First-principles data

* monoclinic CuPtAl3 (space group P2/c), 2/2 SL: r²SCAN mean interatomic distance between copper and its 11 nearest neighbouring atoms 2.641 Å, mean interatomic distance between platinum and its 11 nearest neighbouring atoms 2.674 Å